Formula & Symmetry & Theory & Result \\
\hline
ScYSi & I4/mmm & r²SCAN & mean atomic volume 23 A^3/atom \\
Ru2Mo & Cmcm & r²SCAN & mean atomic volume 14 A^3/atom \\
CuGa3As2Se2 & P-4m2 & r²SCAN+rVV10 & bulk modulus 74 GPa \\
Ru4MnHf5 & P4/mmm & r²SCAN & mean atomic volume 17 A^3/atom \\